Calculated properties

[r2SCAN+rVV10] SiH2Cl2 adsorbed on bare Si(111), with adatoms and rest atoms (2×2), coverage 0.65 per nm², intact (remark: at best metastable, as a reacted form is lower in r2SCAN+rVV10): substrate deformation energy E_def,sub = 0.00 eV, distortion energy of the adsorbate, E_dist,ads = 0.00 eV, adsorbate-slab interaction energy, excluding deformation energies = -0.40 eV, nonlocal correlation contribution to the adsorption energy (dispersion) = -0.25 eV, ΔZPE_ads = 0.01 eV, maximum harmonic frequency of the adsorbate = 2271 cm⁻¹
[r2SCAN+rVV10] CH4 on the unpassivated, W-terminated (0001) surface of WC, adsorbed as the whole molecule, 1.14 per square nanometre: substrate deformation energy E_def,sub = 0.00 eV, distortion energy of the adsorbate, E_dist,ads = 0.00 eV, adsorbate-slab interaction energy, excluding deformation energies = -0.16 eV, nonlocal correlation contribution to the adsorption energy (dispersion) = -0.13 eV, ΔZPE_ads = 0.01 eV, maximum harmonic frequency of the adsorbate = 3148 cm⁻¹
[r2SCAN+rVV10] pyridine adsorbed on bare tetragonal W2N(001), of the β-Mo2N type, adsorbed as the whole molecule, 0.68 per square nanometre (remark: the surface is metastable, as it has a lower form): substrate deformation energy E_def,sub = 0.66 eV, distortion energy of the adsorbate, E_dist,ads = 2.07 eV, adsorbate-slab interaction energy, excluding deformation energies = -6.64 eV, nonlocal correlation contribution to the adsorption energy (dispersion) = -0.65 eV
[r2SCAN+rVV10] InMe3 adsorbed on amorphous Ta2O5 with 4.7 OH per nm², coverage 0.79 per nm², intact (remark: partly dissociated, with a bond stretched by over 18%; distant slab atoms move, so it may depend on the cell's size; one small patch, and a learned potential made the glass; the surface is metastable, as it has a lower form): substrate deformation energy E_def,sub = 1.69 eV, distortion energy of the adsorbate, E_dist,ads = 2.07 eV, adsorbate-slab interaction energy, excluding deformation energies = -5.06 eV, nonlocal correlation contribution to the adsorption energy (dispersion) = -0.46 eV
[r2SCAN+rVV10] pyridine adsorbed on 4H-SiC(000-1), with one H on each top C atom, adsorbed as the whole molecule, 1.02 per square nanometre: substrate deformation energy E_def,sub = 0.00 eV, distortion energy of the adsorbate, E_dist,ads = 0.00 eV, adsorbate-slab interaction energy, excluding deformation energies = -0.39 eV, nonlocal correlation contribution to the adsorption energy (dispersion) = -0.30 eV
[r2SCAN+rVV10] WF6 on TiN(111) capped by 1 ML F in the N lattice sites of the next layer, adsorbed as the whole molecule, 1.08 per square nanometre (remark: an idealized termination): substrate deformation energy E_def,sub = 0.02 eV, distortion energy of the adsorbate, E_dist,ads = 0.02 eV, adsorbate-slab interaction energy, excluding deformation energies = -0.48 eV, nonlocal correlation contribution to the adsorption energy (dispersion) = -0.25 eV
[r2SCAN+rVV10] B2H6 adsorbed at aminated monoclinic HfO2(001) (bridging NH2: 3.8 nm⁻², bridging OH: 3.8 nm⁻²), adsorbed as the whole molecule, 0.95 per square nanometre (remark: the surface is metastable, as it has a lower form): substrate deformation energy E_def,sub = 0.02 eV, distortion energy of the adsorbate, E_dist,ads = 0.01 eV, adsorbate-slab interaction energy, excluding deformation energies = -0.44 eV, nonlocal correlation contribution to the adsorption energy (dispersion) = -0.22 eV
[r2SCAN+rVV10] SiMe4 adsorbed on GaN(0001), with NH2 on three in four of the top Ga atoms and NH3 on the rest, adsorbed as the whole molecule, 0.95 per square nanometre (remark: the slab has an unscreened polarization field): substrate deformation energy E_def,sub = 0.00 eV, distortion energy of the adsorbate, E_dist,ads = 0.01 eV, adsorbate-slab interaction energy, excluding deformation energies = -0.36 eV, nonlocal correlation contribution to the adsorption energy (dispersion) = -0.26 eV